crystal; space group; case; method; remark; result
alpha-quartz silica; P3221, trigonal; Li interstitial adjacent to N replacing O, net magnetization 1 μB (q = -1), 0 μB (q = -2), metastable geometry for q = -1; HSE06; "one charge is never the lowest (negative U); the pair isn't bound at some charges"; "mass-weighted displacement ΔQ between charge states -1 and -2 10.53 amu^½ Å; maximum ionic displacement between the -1 and -2 charge states 1.29 angstrom"
α-alumina; -; O vacancy adjacent to F replacing O, total magnetic moment 1 μB for q = +2 and 0 μB for q = +1; HSE06; the pair isn't bound at some charges; "mass-weighted displacement ΔQ between charge states +2 and +1 1.97 amu^½ Å; maximum ionic displacement between the +2 and +1 charge states 0.22 angstrom"
bixbyite In2O3; Ia-3; N on O's site next to interstitial H, net spin 1 μB at charge +1 and 0 μB at charge 0, in a metastable form at charge 0; r2SCAN; one charge is never the lowest (negative U); "mass-weighted displacement ΔQ between charge states +1 and 0 2.49 amu^½ Å; maximum ionic displacement between the +1 and 0 charge states 0.20 angstrom"
4H-silicon carbide; P63mc, hexagonal; vanadium replacing Si adjacent to Ga replacing Si, first defect on the hexagonal (h) and second on the cubic (k) Si site, net magnetic moment 1 μB when the charge is -1 and 2 μB when it is -2; HISS; the pair isn't bound at some charges; "mass-weighted displacement ΔQ between charge states -1 and -2 0.69 amu^½ Å; maximum ionic displacement between the -1 and -2 charge states 0.08 angstrom"
baddeleyite-type hafnium oxide; -; Ta replacing Hf adjacent to Sn replacing Hf, net magnetization 0 μB (q = -1), 1 μB (q = -2), metastable geometry for q = -1; DD-r²SCAN; -; "mass-weighted displacement ΔQ between charge states -1 and -2 1.72 amu^½ Å; maximum ionic displacement between the -1 and -2 charge states 0.12 angstrom"
cubic diamond (carbon); -; nitrogen-vacancy (NV) center, total magnetic moment 1 μB for q = 0 and 2 μB for q = -1; HISS; may be a broken-symmetry spin state; "mass-weighted displacement ΔQ between charge states 0 and -1 0.38 amu^½ Å; maximum ionic displacement between the 0 and -1 charge states 0.06 angstrom"